Crystal; Symmetry; System; Method; Remark; Result
InGaZnO₄ (amorphous, low density, 5.53 g/cm³); -; O atom (bonded to 1 In, 1 Ga and 2 Zn at 1.91 to 2.41 Å), defect-free, melt-quenched sample 6; r²SCAN with semicore states; "such values missed their lab check; a learned potential made the glass"; oxygen-17 quadrupolar coupling C_Q 2.73 MHz
Ga–Sr pair (neutral atoms, isolated); -; pair energy minus the sum of the isolated-atom energies, lowest state found; scalar-relativistic MP2; not checked against measurements; "potential energy of interaction with the atoms 1.5 Å apart 21.05 eV; potential energy of interaction with the atoms 1.6 Å apart 15.09 eV; potential energy of interaction with the atoms 1.8 Å apart 7.978 eV; potential energy of interaction with the atoms 2 Å apart 4.091 eV; potential energy of interaction with the atoms 2.2 Å apart 1.946 eV; potential energy of interaction with the atoms 2.4 Å apart 0.807 eV"
Br–Ru pair (neutral atoms, isolated); -; pair energy minus the sum of the isolated-atom energies, lowest state found; scalar-relativistic PBE0; not checked against measurements; "potential energy of interaction with the atoms 1.3 Å apart 43.84 eV; potential energy of interaction with the atoms 1.4 Å apart 27.11 eV; potential energy of interaction with the atoms 1.5 Å apart 16.30 eV; potential energy of interaction with the atoms 1.6 Å apart 8.999 eV; potential energy of interaction with the atoms 1.8 Å apart 1.192 eV; potential energy of interaction with the atoms 2 Å apart -1.935 eV"
zinc-blende GeSi; -; Ga_Si center, ordered approximant, net defect charge -1 e, 1×10²⁶ defects/m³, e-ph scattering omitted; PBEsol (partly with r²SCAN force constants) + T-matrix and Boltzmann transport; "the same calculation in r2SCAN missed its lab check on dopants that give free carriers; the real, disordered material conducts heat much less well"; "lattice thermal conductivity suppression (1 − κL/κL,0) at room temperature 41 %; added lattice thermal resistivity Δ(1/κL) at room temperature 6.3 m K/kW"
gas-phase ion-pair formation e⁻ + GeMe2(iPr) → GeMe2⁻ + iPr⁺ + e⁻; -; -; PBE0-D3(BJ)//ωB97X-D3(BJ); not checked against measurements; thermochemical threshold at 0 K 8.57 eV
*CHCHO + *O → *CHCO + *OH on Mo(111); -; -; harmonic transition-state theory on optB88-vdW//rev-vdW-DF2; the same calculation in rev-vdW-DF2 missed its lab check on barriers; "common logarithm of the rate constant of the forward reaction in s⁻¹ per site, at 200 °C and unit coverages -3.1; common logarithm of the rate constant of the forward reaction in s⁻¹ per site, at 300 °C and unit coverages -0.4; common logarithm of the rate constant of the forward reaction in s⁻¹ per site, at 400 °C and unit coverages 1.6; log10 of the reverse rate constant in s⁻¹ at 300 °C, per site at unit coverages 2.1"
cubic In₃AlAs₄; P-43m; Clᵢ center, atomically ordered alloy; HSE; "a lower state may be missing; spin-orbit coupling matters here, and is left out; this method missed its lab check"; "trap level Et − Ev (+1/−1) 0.91 eV; trap depth Ec − Et (+1/−1) 0.13 eV"
clean W(110); -; "reaction [C5H14NSi]* + Ta(NMe2)5 → NMe2* + [C5H14NSi]Ta(NMe2)4* (Ta(NMe2)5 = pentakis(dimethylamido)tantalum) at a full inhibitor layer of (dimethylamino)trimethylsilane (bound by SiMe3(NMe2) → SiC5H14N* + ½ H2; 2.0 per nm²), lateral cell area: 1.48 nm²"; r²SCAN+rVV10; "not checked against measurements; from a constrained structure, not a true saddle"; "transition-state energy referenced to the reactants at infinite separation 3.92 eV; reaction barrier from the adsorbed state 4.55 eV"
amorphous InGaZnO_x (In/Ga/Zn molar ratio 2/1/1); -; "O atom (bonded to 1 In, 1 Ga and 2 Zn; 2.73 Å from the defect) at an O vacancy holding one H (charge -1; as H on metal; the missing O was bonded to 3 In and 1 Zn; nearest metals In at 2.0 Å, In at 2.1 Å, Zn at 2.3 Å, In at 2.5 Å and Zn at 3.3 Å)"; HSE06 on r²SCAN geometries; "such values missed their lab check; a learned potential made the glass; it may ionize in a larger cell; metals trap two of the electrons, and in HSE06 such forms are almost never as stable as charge +1; includes a lasting rearrangement of the glass"; oxygen-17 quadrupolar coupling C_Q 3.06 MHz
Hf2Pd; I4/mmm; r2SCAN structure; r²SCAN + Boltzmann transport with a constant mean free path; not checked against measurements; "three-axis average of the transverse orbital MR at a field-mean free path product of 100 T nm 0.56 %; three-axis average of the transverse orbital MR at a field-mean free path product of 1000 T nm 21 %; orbital Δρ/ρ (B ∥ I, three-axis average, Bℓ = 100 T nm) 0.30 %; orbital Δρ/ρ (B ∥ I, three-axis average, Bℓ = 1000 T nm) 12 %"
Al(CH3)Cp adsorbed on Al/Co-terminated CoAl(110); -; -; rev-vdW-DF2; -; "d_min(Al–Co), adsorbate Al to surface Co 2.45 Å; shortest bond between an Al atom of the adsorbate and an Al atom of the surface 2.55 Å; d_min(C–Co), adsorbate C to surface Co 2.07 Å; d_min(C–Al), adsorbate C to surface Al 2.24 Å; maximum Al–C bond distance in the adsorbate 2.22 Å; d_max(C-C) within the adsorbate 1.52 Å"
reaction Al(N(CH3)2)2I* → Al(N(CH3)2)I* + N(CH3)2* on Al-terminated θ-CuAl2(001); -; -; r²SCAN+rVV10//rev-vdW-DF2; the same calculation in rev-vdW-DF2 missed its lab check; "transition-state energy relative to the adsorbed reactant 1.16 eV; apparent activation energy relative to the gas-phase reactant -1.94 eV"
gas-phase reaction W(PF3)5 → W(PF3)4 + PF3; -; -; CCSD(T)//PBE0-D3(BJ); -; bond-breaking enthalpy at 298 K 185.2 kJ/mol
Cu2Al3; P-3m1; off-center C on Cu's site; LAK + defect scattering theory; "not checked against measurements; may depend on the cell's size"; average residual resistivity per at.% over crystal directions, dilute limit 33.6 μΩ cm per at.%
clean Cu(111); -; "reaction Hf(NO3)4 → HfN4O12* (with its ring open) at a full inhibitor layer of acetic acid (bound by AcOH → C2H3O2* + ½ H2; 6.7 per nm²), less one molecule per cell,, lateral cell area: 1.48 nm²"; r²SCAN+rVV10; the inhibitors move aside, over an unknown barrier; "Bader net atomic charge of the reacting O at the saddle point -0.89 e; Bader net atomic charge of the reacting N at the saddle point 0.38 e"
single In interstitial in silicon-rich amorphous SiN:H with 13% H content; -; mean over the most stable site of each cell; PBEsol on r²SCAN geometries; "not checked against measurements; the glass is a bond-switching model; a charge between them is left out, as it didn't stay on the guest; inside a band"; trap level Et − Ev (+3/+1) -0.50 eV